Compound & Case & Method & Remark & Core-level Ga 2p binding-energy shift (relative to its element's mean in the defect-free film) [eV] \\
\hline
low-density amorphous structure of InGaZnO$_4$ at 5.24 grams per cubic centimetre & Ga atom (neighbours O at 1.82, 1.84 and 1.87 Å; H at 1.61 Å; nearest metal Ga at 3.04 Å; 1.61 Å from the defect) at an O vacancy holding two H (charge 0; as two H on metals; the missing O was bonded to 2 In and 1 Ga; nearest metals Ga at 1.8 Å, In at 2.3 Å, In at 2.4 Å, Ga at 3.2 Å and Ga at 3.4 Å) & r2SCAN ΔSCF & not checked against measurements; a learned potential made the glass & 0.20 \\